Simulation summary

Formula & Case & Functional & Remark & Result \\
\hline
intact Al–O bond near the interface of non-crystalline Al$_2$O$_3$ on a monolayer of WSe$_2$ & 1.8 Å into the amorphous Al2O3 from interface 1, total charge 0, reaction: among the atoms of Al-O + HF, a step that breaks Al-O and O-H and forms Al-F and O-H & RPBE & one path at one site in one model; may include a change elsewhere in the stack; not checked against measurements & ΔE$_{IS}$ vs. neutral site + HF(g) -0.53 eV; ΔE$_{FS}$ vs. neutral site + HF(g) 0.05 eV \\
Ni(111) with 4.8×10¹⁴ Cl/cm² on its terrace & etch step *NiCl + *Cl → NiCl2(g) (the Ni is an adatom, and takes Cl from the terrace), periodic surface cell, 0.83 nm² in area & transition-state theory on RPBE//r2SCAN+rVV10 & not checked against measurements; another form of the site takes a further ligand with no barrier; the products lie above the transition state; the saddle may be that of another motion & log10 of the rate constant for crossing the barrier (in s⁻¹) at 25 °C 11.2; log10 of the rate constant for crossing the barrier (in s⁻¹) at 250 °C 11.8; log10 of the rate constant for crossing the barrier (in s⁻¹) at 600 °C 12.1 \\